* RbAgNa2SeS (#44): HSE (remark: without LO-TO splitting) highest-frequency Γ mode without LO–TO splitting 257 1/cm
* GaAlNAs (#31): vdW-DF-cx near-Fermi-level density of states (DOS, window half-width ≈ 0.4 eV) 0.075 states/eV per atom
* delta-TaNO, -0.75% biaxial strain in the (001) plane: r²SCAN static dielectric constant κ 30
* Al4P3Sb (#160), -1.2% uniaxial strain along [0001]: GGA-PBEsol near-Fermi-level density of states (DOS, window half-width ≈ 0.2 eV) 0.046 states/eV per atom, energy difference ΔE with respect to the unstrained lattice 1.314 meV per atom, uniaxial stress (+ tensile, − compressive) -1.549 GPa
* Al2Te2S (#1): r²SCAN electron band mass 0.44 m0
* Cs4NaLi3Se4 (I-42m): PET-OMAD-S+D3(BJ) (machine-learned potential) heat of formation -1.3 eV/atom
* Ti2CoAl3 (#166): DFT-LDA volume per atom 14 A^3/atom
* Heusler HfPd2Sn (#225): GGA-PBEsol volume per atom 17 A^3/atom
* HgSbO2F (P21/m): DFT-LDA hole eff. mass (directional harmonic avg.) 1.113 m0
* NbWSeTe3 (#156): MS2 (remark: doubtful: it includes the strain energy of another functional's geometry) heat of formation -0.4 eV/atom
* MgAu2GeO4 (#82): MACE-MPA-0 (machine-learned potential) lowest q = 0 optical phonon frequency ν_opt (minus sign if imaginary) -94.88 1/cm
* ZrTi2Se6 (#164): r²SCAN+D3(BJ) unit-cell parameter a 3.629 Å, c-axis lattice parameter 18.17 Å, ρ_calc 5.293 g/cc, nearest-neighbor distance averaged over all atoms 2.597 Å, smallest first-neighbour distance of titanium 2.567 Å, maximum distance from Ti to its first-shell neighbors 2.567 Å